{"compound": "ordered Ga₀.₆Al₀.₄As₀.₄Sb₀.₆", "space_group": "I4̄m2", "system": "(100) surface plane, 4.2 Å film", "method": "DFT-HSE06", "remark": "doubtful: the cells may differ in a second way, such as a distortion that only some of them made, so their differences needn't come from the stated change", "VBM depth below vacuum [eV]": 5.3}
{"compound": "scandium silver telluride ScAgTe₂", "space_group": "P4̄2₁m", "system": "(001) surface plane, 13.7 Å film", "method": "HISS+SOC", "VBM depth below vacuum [eV]": 5.6}
{"compound": "CsScGeBr₆", "space_group": "P312", "system": "(112̄0) surface plane, 3.5 Å film", "method": "DFT-HSE06", "VBM depth below vacuum [eV]": 7.0}
{"compound": "ordered W₀.₅Mo₀.₅S₁.₅Se₀.₅", "space_group": "Pm", "system": "free-standing 2D crystal, 1 layer", "method": "r²SCAN+rVV10", "remark": "doubtful", "VBM depth below vacuum [eV]": 6.1}
{"compound": "calcium phosphide CaP₄", "space_group": "P2₁/c", "system": "(010) surface plane, 7.7 Å film", "method": "DFT-PBEsol", "VBM depth below vacuum [eV]": 4.4}
{"compound": "lead cadmium sulfide Pb₄CdS₅", "space_group": "I4/m", "system": "(001) surface plane, 5.9 Å film", "method": "DFT-r2SCAN", "VBM depth below vacuum [eV]": 4.8}
{"compound": "ordered WS₁.₅Se₀.₅", "space_group": "Cm", "system": "free-standing 2D crystal, 2 layers", "method": "HSE06@PBE", "remark": "doubtful", "VBM depth below vacuum [eV]": 5.8}
{"compound": "ScBi₄SbTe₉", "space_group": "Cm", "system": "free-standing 2D crystal, 2 layers", "method": "r²SCAN+D3(BJ)", "remark": "doubtful", "VBM depth below vacuum [eV]": 5.5}